Calculated properties

Nb₄Pt₅Sn₅ (space group I4̄), neutral vacant Sn site (4-fold site), 28-atom host supercell
functional: DFT-r2SCAN
remark: doubtful: the moment doesn't fit the electron count, so bands are partly filled on this k-mesh
total magnetic moment per cell: 0.898 Bohr magnetons
largest local spin magnetic moment μ_spin: 0.146 Bohr magnetons

Ba4SeTe3 (space group Cmmm), neutral Ba vacancy (next to 2 Se and 4 Te), 32-atom cell
functional: r²SCAN+D3(BJ)
remark: doubtful: the moment doesn't fit the electron count, so bands are partly filled on this k-mesh
total magnetic moment per cell: 1.538 Bohr magnetons
largest local spin magnetic moment μ_spin: 0.408 Bohr magnetons

C₂Mg (space group P4₂/mnm), Rh at the Mg position, 1 out of 16
functional: WC
total magnetic moment per cell: 1 Bohr magnetons
largest local spin magnetic moment μ_spin: 0.739 Bohr magnetons

AlMn (space group Pm3̄m), Au at the Mn position, 1 out of 16
functional: optB86b-vdW
remark: doubtful: the result may owe much to the strain of another method's geometry
total magnetic moment per cell: 30.46 Bohr magnetons
largest local spin magnetic moment μ_spin: 2.486 Bohr magnetons